Computed values

Compound, Functional, Closest Ir separation at the energetically most favourable adsorption site [angstrom], Height above the topmost atom of the clean surface at the most stable adsorption site [angstrom], q_Bader at the most stable adsorption site [e], "Absolute value of the Hirshfeld-projected spin moment on the adatom, most stable site [μ_B]"
a single Bi adatom on Ir(100), r²SCAN+rVV10, 2.78, 2.02, 0.59, 0.00